Computed values

Q: What does ωB97M-V//ωB97X-D3(BJ) give for the product complex of the gas-phase reaction HfCp2Cl2 + Si(OSiH3)3 → HfCp2Cl + SiCl(OSiH3)3 (doublet; second reactant: a molecular model of an E′ centre, which is a threefold Si with an unpaired electron; surface modeled: silica) (remark: not checked against measurements; strong spin-orbit coupling is left out)?
A: The enthalpy at 298 K with respect to the infinitely separated reactants is -90.2 kJ mol⁻¹.

Q: What does DD-r2SCAN give for vanadium substituting for magnesium in cubic MgO (Fm3̄m, #225) (minimum-energy configuration at every charge state) (remark: the supercell may bias an open shell's anisotropy; not checked against measurements)?
A: The lowest principal elastic dipole moment at charge +2 and EF = Ev (positive sign: defect expands the lattice) is 1.2 eV, the intermediate principal value of the elastic dipole tensor (positive = expansive) for charge state +2, Fermi level at the VBM is 2.2 eV and the P_max(q = +2, EF = E_VBM), largest eigenvalue of the elastic dipole tensor (positive = expansion) is 2.2 eV.

Task: estimate the rev-vdW-DF2 result for an ordered monolayer of the phosphonic acid C8H19O3P (R-PO(OH)2 → RPO3H* + ½ H2, R = octyl) on bare (110) surface of RuAl (molecules packed at 3.19 per nm², 2 to a cell) (remark: this kind of calculation missed its lab check; r2SCAN+rVV10's magnetism here may be an artefact).
Answer: monolayer thickness (top atom of the uncoated surface to top atom of the molecules, excluding H) 8.6 angstrom

Q: What does binary-encounter-Bethe (BEB) theory on G0W0 levels//ωB97X-D3(BJ) give for gaseous TiCl2(OEt) (name: dichloro(ethoxo)titanium) (remark: not checked against measurements)?
A: The maximum total EI cross section is 17.8 Å² and the electron impact energy at maximum σ_ion is 75 eV.

Task: estimate the DFT-HSE06 result for ruthenium diffusing interstitially in hafnon (HfSiO₄) (path: the lowest for long-range travel along one line, charge +2) (remark: a change of spin could lower the barrier; the supercell may bias an open shell's anisotropy; not checked against measurements).
Answer: ∂Em/∂ε_biax in the (001) plane, tensile strain positive -278 meV/% and strain coefficient of the migration energy under uniaxial tension along [100] -132 meV/%

Q: What does HSE06-D3(BJ)//r2SCAN+rVV10 with a CCSD(T) cluster correction give for the reaction N-Zr(NH2)(NMe2)2* + NH3 → N-Zr(NH2)2(NMe2)* + HNMe2 (co-reactant's ligand exchange; following N-H* + Zr(NMe2)4 → N-Zr(NMe2)3* + HNMe2 and then N-Zr(NMe2)3* + NH3 → N-Zr(NH2)(NMe2)2* + HNMe2; the grafted Zr is bonded to one NH and one NH2 of the surface) on β-Si₃N₄(0001) surface with 6.0 NH₂/nm² and 6.0 NH/nm² (1.50 nm² surface cell) (remark: not checked against measurements; includes a rearrangement of the surface)?
A: The reactant adsorption energy (negative if bound) is -0.54 eV.

Task: estimate the HSE06 on r2SCAN geometries result for C replacing B at a full screw dislocation in cubic BN (F4̄3m, #216) (b = 1/2⟨110⟩, line direction ⟨110⟩, lowest-energy core structure found, one defect per 10.2 Å of line) (remark: the same calculation in r2SCAN missed its lab check in Si).
Answer: Eb to the dislocation (Eb > 0 attractive), EF − E_VBM = 1.71 eV 0.87 eV and Eb to the dislocation (Eb > 0 attractive), EF − E_VBM = 4.51 eV 4.28 eV

Task: estimate the PBEsol on HSE06 geometries result for the complex formed by fluorine substituting for oxygen and fluorine substituting for oxygen (F_O–F_O) in alpha-Al₂O₃ (charge -1, spin 1/2, about C1 symmetry, nucleus: O with 4 Al at 1.84 to 2.07 Å, 2.98 Å from the atom with the most spin) (remark: this charge is never the stable one).
Answer: ¹⁷O hyperfine coupling (Axx + Ayy + Azz)/3 -70.4 MHz, anisotropic ¹⁷O hyperfine coupling constant b (A∥ = a + 2b) -8.33 MHz, nuclear quadrupole coupling constant of ¹⁷O 2.87 MHz and site spin magnetisation (Voronoi-cell integration) 0.070 electrons

Q: What does r2SCAN+rVV10 give for one triplet O2 molecule in amorphous CaMgSi2O6 (at one cell's bottleneck, in a ring of 2 Ca, 1 Mg, 4 Si and 7 O atoms, centred 2.2 Å from the nearest atom of the undisturbed glass, closest contact O to O 2.40 Å, at the transition state) (remark: a learned potential made the glass; bonds of the glass change; the search can miss sites where the gas takes an electron or reacts)?
A: The maximum guest harmonic frequency in the frozen-host approximation is 1530 cm-1, the 2nd highest harmonic vibrational wavenumber of the guest in the rigid glass is 280 cm-1, the 3rd highest harmonic vibrational wavenumber of the guest in the rigid glass is 250 cm-1, the harmonic wavenumber ν̃ of the 4th highest guest mode in a rigid glass matrix is 210 cm-1 and the harmonic wavenumber ν̃ of the 5th highest guest mode in a rigid glass matrix is 170 cm-1.

Task: estimate the r2SCAN with half a core hole result for an O atom (of a hydroxyl; neighbours Zn at 2.07 Å (which has 5 O), Zn at 2.13 Å (4 O), In at 2.36 Å (6 O); H at 0.968 Å; 0.97 Å from the defect) at interstitial H (charge +1; as a hydroxyl; nearest metals Zn at 2.5 Å, Zn at 2.5 Å, Zn at 2.7 Å, Zn at 2.7 Å and In at 2.8 Å) in amorphous oxide of In and Zn in the atomic ratio 1:2 (remark: such values missed their lab check; a learned potential made the glass).
Answer: O K-edge XAS onset shift vs. the same atom in the defect-free structure 2.02 eV and ΔE_centroid (O K-edge XAS, relative to the same atom without the defect) 1.58 eV

Q: What does RPBE//rev-vdW-DF2 give for the reaction Si2H6* → 2 SiH3* on Co/Si-terminated CoSi(100) precovered with 2.6 acac per nm² (1.56 nm² cell, acac: acetylacetonate) (remark: the barrier may be too high, as the path starts above the reactants' lowest state; the clean surface's cell may differ in width)?
A: The coverage-induced shift of the transition-state energy from its clean-surface value, both relative to the gas phase is 1.65 eV.

Q: What does LAK on r2SCAN geometries give for an O atom (bonded to 2 In, 1 Ga and 1 Zn; 3.84 Å from the defect) at interstitial H (charge +1; as a hydroxyl; nearest metals Zn at 2.4 Å, Ga at 2.4 Å, In at 2.4 Å, Zn at 2.6 Å and In at 2.7 Å) in In-Ga-Zn oxide (amorphous, 2:1:3 metal atomic ratio) (remark: such values missed their lab check; a learned potential made the glass; includes a lasting rearrangement of the glass)?
A: The oxygen-17 quadrupolar coupling C_Q is 2.42 MHz.